Calculated properties

DFT (r2SCAN) gives Ba4PO in P2/m a calculated density of 4.010 g cm⁻³, a ⟨dNN⟩ of 2.897 angstrom, a unit-cell edge length a of 7.444 angstrom, a b lattice parameter of 4.308 angstrom, a c lattice constant of 8.011 angstrom and a lattice angle β of the conventional cell of 106.0 degrees.